Simulation summary

(110) 180° domain wall in orthorhombic Pca21 ZrO2, with the tetragonal pattern kept and the polar layers shifted by half a cell
functional: r2SCAN+rVV10
remark: not checked against measurements
wall energy: 333.6 mJ/m²
barrier for the whole wall to move one step (with oxygen staying in its cation tetrahedron): 12.2 mJ/m²
field that removes the barrier for the whole wall to move at 0 K (with oxygen staying in its cation tetrahedron): 0.77 MV/cm
change in polarization across the wall (with oxygen staying in its cation tetrahedron): 107.4 μC/cm²
expansion across the wall: 6 pm

(21-30)-plane 180° domain wall of wz-Ga0.815Sc0.185N, an IDB* with a kink every 2½ cells, whose step moves those kinks, one random arrangement of 216 sites
functional: LDA on r2SCAN+rVV10 geometries
remark: not checked against measurements
wall energy: 291 mJ/m²

(11-20)-plane 180° domain wall of wz-Al0.667Y0.333N, the armchair inversion boundary, one random arrangement of 240 sites
functional: PBEsol on r2SCAN+rVV10 geometries
remark: not checked against measurements
wall energy: 193 mJ/m²
mean barrier for the wall to move one step, held flat: 154 mJ/m²

head-to-tail 90° domain boundary parallel to (101) in orthorhombic HfO2 (space group Pca21), a twin that exchanges a and c, by the operation (c,b,a)
functional: r2SCAN+rVV10
remark: not checked against measurements
wall energy: 445.6 mJ/m²
barrier for the whole wall to move one step (with oxygen staying in its cation tetrahedron): 204.8 mJ/m²
field that removes the barrier for the whole wall to move at 0 K (with oxygen staying in its cation tetrahedron): 17 MV/cm
change in polarization across the wall (with oxygen staying in its cation tetrahedron): 75.0 μC/cm²
expansion across the wall: -2 pm